Computed values

monoclinic In₃AlAs₄ in Cm, #8; DFT (r2SCAN); mass density 5.167 g cm⁻³; mean nearest-neighbour (NN) spacing 2.550 Å; cell parameter a 15.72 Å; lattice parameter b 4.229 Å; lattice parameter c 7.326 Å; β (conventional cell) 117.7 degrees
orthorhombic potassium sulfhydrate in Pmc2₁, #26; DFT (PBEsol); mass density 1.302 g cm⁻³; mean nearest-neighbour (NN) spacing 1.954 Å; cell parameter a 8.450 Å; lattice parameter b 4.669 Å; lattice parameter c 9.330 Å; average distance from the K site to its 4 nearest neighbors 3.151 Å; vs measured: KHS (trigonal, R-3m): density 1.7 g/cm³
SrZrTi2O7 in C2; hybrid DFT (HSE06); mass density 3.969 g cm⁻³; mean nearest-neighbour (NN) spacing 1.887 Å; cell parameter a 7.288 Å; lattice parameter b 8.998 Å; lattice parameter c 5.024 Å; β (conventional cell) 100.9 degrees
monoclinic Ti₃B₂O in C2/m, #12; DFT (r2SCAN); mass density 4.653 g cm⁻³; mean nearest-neighbour (NN) spacing 2.197 Å; cell parameter a 5.396 Å; lattice parameter b 9.355 Å; lattice parameter c 5.432 Å; β (conventional cell) 109.4 degrees